a Ga vacancy near the interface of Al2SiO5 on GaN(0001), 1.5 Å into the GaN from interface 2, the N face, (000-1), of GaN against Al2SiO5, at a site bonded to 4 N by HISS (remark: one site in one model; the defect moves or rebonds away from this site; the same calculation in HSE06 missed its lab check) => effective correlation energy U (charge +1) -0.15 eV, effective correlation energy U (charge 0) -0.34 eV
Si vacancy defect near the (001) Si/Al2O3 interface, 8.6 Å into the Si from interface 2, the lower (001) face of Si against Al2O3, at a site bonded to 4 Si by r2SCAN (remark: one site in one model; a broken-symmetry spin state; the same calculation in HSE06 missed its lab check) => effective correlation energy U (charge 0) 0.44 eV